* fluorine interstitial in the subsurface region of NiAl(100) (Al-terminated), 1.5 fluorine atoms per nm², in the most stable of the sites lying 2.15 to 4.3 Å under the surface: r²SCAN+rVV10 on rescaled rev-vdW-DF2 geometries (remark: the same calculation in rev-vdW-DF2 missed its lab check on pure metals) energy with respect to surface-adsorbed F 5.28 eV
* interstitial F in the subsurface of Si/Ti-terminated TiSi(210), axes b < c < a, the most weakly bound atom of an adsorbed layer of 10.3 F atoms/nm² (10 per cell), with the others left on the surface, most stable site 2.15 to 4.3 Å deep: rev-vdW-DF2 (remark: this method missed its lab check on pure metals; reference state: metastable, as a structure with a displaced host atom lies lower) energy with respect to surface-adsorbed F 2.44 eV